{"compound": "organosilicate glass (SiCOH) with two methyl groups to three Si (modelled as Si27C18O45H54)", "system": "reaction Si-CH3 + HBr → Si-Br + CH4 of one molecule with one Si-CH3 bond, at one 1.83 Å bond picked as typical, with the attacked Si bonded to 3 O and 1 C, and the leaving C to 3 H and 1 Si at angles of 109°, 110° and 113° to the bond", "method": "rev-vdW-DF2 on r2SCAN+rVV10 geometries", "remark": "not checked against measurements; the glass is a bond-switching model", "insertion energy of the intact molecule from the gas phase to a site beside the bond in the empty glass [eV]": -0.40}